Computed values

With DFT-HSE06, we obtain for inverse spinel magnesium orthostannate [Imma] (remark: doubtful: it includes the strain energy of another functional's geometry) a ΔE relative to Fd$\bar{3}$m of -28.21 meV/atom.